Formula, Space group, Case, Functional, Remark, Result
ε-tantalum mononitride(10-10) surface, P-62m, thickness t = 7.5 Å, DFT (PBEsol), -, density of states within about 0.2 eV of the Fermi level 0.374 states/eV per atom
Fe2CoNi(110) surface, P4/mmm, thickness t = 6.1 Å, r2SCAN meta-GGA, doubtful: it includes the strain energy of another functional's geometry, surface energy 2.10 J/m²
tungstenite (tungsten disulphide), P63/mmc, "neutral hydrogen at an interstitial site (H_i), 24-site supercell", r2SCAN+D3(BJ), -, largest shift of a host atom 0.086 Å
Ni3Sn4, C2/m, -, DFT (PBEsol), -, shortest distance between two atoms 2.517 Å
KI, -, "(001) film, about 11 Å thick, with Cs for the outermost K", HSE06@PBE, -, calculated smallest direct gap 4.677 eV
In5PAs3Sb, R3m, -, PET-MAD-S 1.6 (machine-learned potential), -, shear modulus (Hill average) 24.22 GPa; Young's modulus (Hill average) 63.25 GPa; elastic constant C11 90.77 GPa; elastic constant C12 37.77 GPa; elastic constant C13 32.57 GPa; elastic constant C33 100.8 GPa
AgSe, F-43m, "neutral silver-site vacancy (VAg), 32-site supercell", PBE+D3(BJ), -, density of states within about 0.4 eV of the Fermi level 0.861 states/eV per atom
Ge3C(11-20) surface, P3m1, thickness t = 9.0 Å, DFT (PBEsol), -, surface energy 0.49 J/m²
In4AlN2Sb3, Cm, "selenium dopant on an antimony site (SeSb) (next to 4 In), site fraction 1/9", r2SCAN meta-GGA, doubtful: it includes the strain energy of another functional's geometry, substitution energy -1.53 eV
Ru3Ni, Cmc21, -, DFT (PBE), -, calculated band gap 0.00 eV
TiGeO4(001) surface, P21/c, thickness t = 4.9 Å, DFT (PBEsol), -, ionization potential 7.14 eV
Cs2TiCl3Br3, R3m, "(11-20) surface, 14.8 Å film", r2SCAN+rVV10, -, ionization potential 6.79 eV
CoCu2, Fm-3m, "ruthenium dopant on a cobalt site (RuCo), 25% Ru doping", DFT (PBEsol), -, lattice constant a 5.487 Å; mean distance from the doped site to its 8 nearest neighbours 2.438 Å; change in volume per atom 3.043 %
Ga2PAs(110) surface, C2/m, thickness t = 7.6 Å, SCAN, -, work function 5.30 eV
ZnSnAsP, Cc, -, r2SCAN meta-GGA, -, shortest distance between two atoms 2.372 Å
V2RuCoGe2(100) surface, Pmn21, thickness t = 5.7 Å, DFT-LDA, -, work function 4.56 eV